DFT results

| Formula | Space group | Method | Result |
|---|---|---|---|
| monoclinic Li₂Ga₂SeTe₃ | C2 | r2SCAN meta-GGA | lowest optical phonon at the zone centre (negative if imaginary) 55.89 cm⁻¹; mean electronic relative permittivity 6.396; long-wavelength refractive index (mean over directions) 2.529 |
| hexagonal RbY₂TlS₄ | P6̄m2 | SCAN+rVV10 | volume 26 Å³/atom |
| tetragonal Ir₂RhCu | I4̄m2 | SevenNet-0 (machine-learned potential) | lowest optical phonon at the zone centre (negative if imaginary) 112.6 cm⁻¹ |
| monoclinic GaAl₂As₂Sb | Pm | mBJ | hole mass (harmonic mean over directions) 0.250 m_e |